First-principles data

MACE-MPA-0 (machine-learned potential) run on tetragonal InScYN3 (I4mm, #107) finished: bulk modulus B0 = 146 GPa
PET-OMat-S (machine-learned potential) run on cubic FePt3 (Pm-3m, #221), same cell size and shape as Pt3Sn finished: bulk modulus B0 = 136 GPa
DFT (PBEsol) run on orthorhombic ordered Nb0.5Ta0.5Al3 (Cmmm, #65) finished: bulk modulus B0 = 137 GPa
DFT-LDA run on half-Heusler TaFeSb (F-43m) finished: bulk modulus B0 = 203 GPa